Calculations on the indium tin selenide In₂SnSe₄ in C2/m with DFT-HSE06 yield a calculated least direct gap of 0.83 eV and a calculated band gap with spin-orbit coupling of 0.12 eV.

Calculations on Gd8TaNb7O32 in C2 with DFT-r2SCAN yield a density of 7.09 g/cm³, an energy above competing phases of 1 meV/atom and a cohesive energy of 7.09 eV/atom.

Calculations on the strontium calcium tin oxide Sr₉Ca₁₇SnO₂₇ in R3m with DFT-r2SCAN yield a formation energy of -3.02 eV per atom.

Calculations on the barium scandium oxide Ba₂Sc₂O₅ in Pbam with r2SCAN, averaged at 300 K, over all directions yield a mean hole mass of 5.16 mₑ.